DFT results

With r²SCAN, we obtain for a Ge dangling bond (backed by two Si and one Ge) with added H near the interface of SiO2 on relaxed Si0.5Ge0.5(001) (0.5 Å into the Si0.5Ge0.5 from interface 2) (remark: one site in one model; shallow levels aren't counted; a lower structure may be missing) a charge state stable throughout the band gap of Si<sub>0.5</sub>Ge<sub>0.5</sub> of 0.00 e.
Calculations on the reaction O-H* + MoF6 → O-MoF5* + HF on amorphous Si2N2O with 1.7 NH2, 3.4 OH and 3.4 NH per nm² (1.18 nm² cell) with rev-vdW-DF2//r2SCAN+rVV10 (remark: r2SCAN+rVV10 missed its lab check on barriers; its edge-sharing tetrahedra may be unusually reactive; one patch of a glass that a learned potential made; the slab has a lower form) yield a ΔE‡ relative to the separated reactants of -0.25 eV.